Formula & Space group & System & Method & Work function [eV] \\
\hline
(211)-oriented La4SiAs2 surface & I-42d & a half layer of La termination above 2 La and 2 As & r2SCAN+rVV10 & 2.32 \\
(110)-oriented ZrCr2 surface & I41/amd & 2 Cr termination above Zr & r²SCAN & 4.04 \\
(001)-oriented ScRh2Si2 surface & I4/mmm & a half layer of Sc termination above Si & r²SCAN & 3.31 \\
(10-110)-oriented Zr5C4N surface & R-3m & Zr5C4N termination above Zr5C4N & r²SCAN & 3.42 \\
(0001)-oriented ThCoSn surface & P-62m & Th3Co termination above Co2Sn3 & r²SCAN & 3.20 \\
(101)-oriented SrMnCuGe2 surface & I-4m2 & Mn termination above Ge & r²SCAN & 4.13 \\
(001)-oriented CoNi3Si4 surface & Pm & Si termination above Ni, Ni, Si, Si and Co & r²SCAN & 4.56 \\
(001)-oriented Fe5Al4Si surface & P4/mmm & Al termination above Fe, Al and Fe & r²SCAN & 4.29 \\